Calculated properties

We ran r²SCAN-L on CuRhAl2 [P4/mmm, No. 123] and found that its average DOS within approximately ±0.4 eV of the Fermi level is 0.369 states/eV per atom.
We ran DFT (LDA) on ordered In0.5Al0.5P0.5As0.5 [P3m1, No. 156] (-4.5% uniaxial strain along [1-100], other dimensions held) and found that its calculated minimum vertical band gap is 1.018 eV.
When RhCu [P4/nmm, No. 129] is calculated with DFT-r2SCAN (remark: without LO-TO splitting), the top zone-centre optical mode is 259 cm-1.
We ran DFT-HSE06 on W3Ta [P4/mmm, No. 123] and found that its calculated Eg is 0.00 eV.
When Cu2ZnCdV2O8 [C2/m] (+4.5% biaxial strain in the (001) plane) is calculated with r²SCAN+D3(BJ)-ATM, the calculated minimum vertical band gap is 1.580 eV.
We ran DFT-r2SCAN on Zr3Pt2 [P-3m1, No. 164] and found that its average volume per atom is 21.6 A^3/atom.
We ran DFT-HSE06 on YAlO3 [Imma, No. 74] and found that its maximum zone-centre vibrational frequency of the computational cell is 780.0 cm-1.
We ran PET-OMat-S (machine-learned potential) on ordered Cd0.25Hg0.75Te0.5Se0.5 [C2, No. 5] and found that its bulk modulus B is 37 GPa.
When CoPtNiAl3 [P4mm, No. 99] is calculated with DFT-r2SCAN, the average DOS within approximately ±0.2 eV of the Fermi level is 0.440 states/eV per atom.
We ran MACE-MPA-0 (machine-learned potential) on Ba2SnBiO6 [Fm-3m] (remark: without LO-TO splitting) and found that its top zone-centre optical mode is 627 cm-1.
We ran DFT-r2SCAN on antifluorite Mg2Si (+1% biaxial strain in the (110) plane) and found that its E_strained − E_unstrained is 1.834 meV per atom and its direction-averaged in-plane stress σip (positive for tension) is 1.369 GPa.
We ran GW (G0W0 from PBEsol) on TlAsF6 [R-3, No. 148] (-3% biaxial strain in the (11-20) plane) and found that its calculated Eg is 8.44 eV.
We ran DFT-PBEsol on ordered Cs0.75Rb0.25NaSe0.5Te0.5 [I4mm, No. 107] and found that its average volume per atom is 35.2 A^3/atom.
We ran PET-OMat-S (machine-learned potential) on Al2ScSn [P4/mmm, No. 123] and found that its lowest optical phonon frequency at Γ (imaginary shown as negative) is 113.7 cm-1.
We ran M05 on Sr2BN2Br [R-3m] and found that its calculated Eg is 4.90 eV.
When Li2PbGeS4 [I-42m, No. 121] is calculated with DFT-HSE06, the average volume per atom is 20.8 A^3/atom.
We ran r²SCAN+SOC on Zr3TaN [Pm-3m] and found that its calculated Eg is 0.00 eV.
When MgYScHfO6 [R3, No. 146] is calculated with DFT (LDA), the average volume per atom is 11.7 A^3/atom.
When ordered Zr0.25Ti0.75Cu [P4mm, No. 99] (on the lattice of ZrTi3Au4) is calculated with DFT-HSE06, the calculated Eg is 0.00 eV.
We ran DFT-HSE06 on VGeO4 [I-4, No. 82] (-3% uniaxial strain along [001]) and found that its calculated Eg is 2.69 eV.
When SrCaSn2S4 [P2/m] is calculated with DFT-PBEsol (remark: doubtful), the one-third of the trace of the high-frequency dielectric tensor is 8.436 and the long-wavelength index of refraction (isotropic average) is 2.905.
We ran optB88-vdW on rock-salt NbC [Fm-3m] (+2.25% uniaxial strain along [111], other dimensions held) and found that its lowest optical phonon frequency at Γ (imaginary shown as negative) is 483.2 cm-1.
When ordered MgGeP0.5Sb1.5 [C2, No. 5] is calculated with PET-OMAD-S (machine-learned potential), the GH is 17.71 GPa, the E_Hill is 47.08 GPa, the maximum zone-centre vibrational frequency of the computational cell is 345.6 cm-1, the Voigt-Reuss-Hill Poisson ratio ν_VRH is 0.329, the longitudinal wave speed cL in a polycrystal is 4.017 km s⁻¹ and the polycrystalline shear wave velocity is 2.026 km s⁻¹.
We ran DFT-PBEsol on Al2BP3 [P3m1, No. 156] and found that its average volume per atom is 17.4 A^3/atom.